Ga-Zn-O in the amorphous phase (Ga:Zn at. ratio 5:1), Ga atom (with a share of the trapped electrons; neighbours O at 1.86 and 1.98 Å; H at 1.63 Å; nearest metal Ga at 2.56 Å; 1.62 Å from the defect) at an O vacancy with one H 2.9 Å away (charge -1; as H on metal; the missing O was bonded to 3 Ga; the metals nearest to the vacant site are Ga at 1.5 Å, Ga at 1.6 Å, Ga at 2.1 Å, Ga at 3.1 Å and Ga at 3.5 Å) by r2SCAN (remark: a learned potential made the glass; metals trap two of the electrons) → defect-induced increase in the s-electron population of the atom's sphere 0.10